| formula | system | functional | remark | result |
|---|---|---|---|---|
| hydroxylated (-111) surface of monoclinic HfO2 with 2.3 terminal and 2.3 bridging OH groups per nm² | surface O atom (bonded to 2 H and Hf; donating an H bond to Cl; 0.4 Å above the adsorbate-free surface's top heavy atom) beside intact adsorbed NbCl5, coverage 0.76 per nm² | r2SCAN ΔSCF on r2SCAN+rVV10 geometries | its lab check passed, but had no case like this; a bond of the surface opens | O 1s binding energy (referenced to the vacuum level of the adsorbate-free surface, calibrated to one measured line) 538.86 eV; O 1s CLS relative to the substrate component 3.66 eV; initial-state contribution to the O 1s core-level shift relative to the substrate peak 1.66 eV; O 1s final-state shift vs. the substrate line 2.00 eV |
| hydroxylated α-Al2O3(0001), with 15.3 bridging OH per nm² | surface O atom (bonded to H and 2 Al, and to Cu of the adsorbate; donating 2 H bonds to O; level with the adsorbate-free surface's top heavy atom) beside the adsorbed product of the step O-H* + [Cu(iPr-amd)]2 → O-Cu2(iPr-amd)* + HiPr-amd (iPr-amd = N,N'-diisopropylacetamidinato), coverage 0.73 per nm² | PBEsol ΔSCF on r2SCAN+rVV10 geometries | its lab check passed, but had no case like this; the product may have lower forms | O 1s binding energy (referenced to the vacuum level of the adsorbate-free surface, calibrated to one measured line) 536.06 eV; O 1s CLS relative to the substrate component 1.72 eV |
| α-cristobalite SiO2(101) with 4.9 single silanols per nm² | O atom (in HORu; bonded to H and Ru; accepting an H bond from O) of the adsorbed product of the step O-Ru(C5H5)* + H2O + H2O → O-Ru(OH)* + CpH + H2O (earlier: RuCp2 binds at O-H and loses Cp as CpH), coverage 0.61 per nm² | PBEsol ΔSCF on r2SCAN+rVV10 geometries | its lab check passed, but had no case like this; the product may have lower forms | O 1s binding energy (referenced to the vacuum level of the adsorbate-free surface, calibrated to one measured line) 537.09 eV; O 1s CLS relative to the substrate component -0.85 eV |
| bare wurtzite ZnO(10-10) | surface O atom (bonded to H and 3 Zn; level with the adsorbate-free surface's top heavy atom) beside reacted H2S (split into SH (on Zn) and H (on O)), coverage 0.75 per nm² | PBEsol ΔSCF on r2SCAN+rVV10 geometries | its lab check passed, but had no case like this; other products may be lower | O 1s binding energy (referenced to the vacuum level of the adsorbate-free surface, calibrated to one measured line) 537.60 eV; O 1s CLS relative to the substrate component 1.98 eV |
| hydroxylated (001) surface of monoclinic ZrO2 with 7.5 bridging OH groups per nm² | surface O atom (bonded to H and 2 Zr, and to Ta of the adsorbate; 0.1 Å above the adsorbate-free surface's top heavy atom) beside the adsorbed product of the step O-H* + Ta(NtBu)(NEt2)3 → O-Ta(NtBu)(NEt2)2* + HNEt2, coverage 0.93 per nm² | r2SCAN ΔSCF on r2SCAN+rVV10 geometries | its lab check passed, but had no case like this; the product may have lower forms | O 1s binding energy (referenced to the vacuum level of the adsorbate-free surface, calibrated to one measured line) 537.00 eV; O 1s CLS relative to the substrate component 1.98 eV; initial-state contribution to the O 1s core-level shift relative to the substrate peak 1.02 eV; O 1s final-state shift vs. the substrate line 0.96 eV |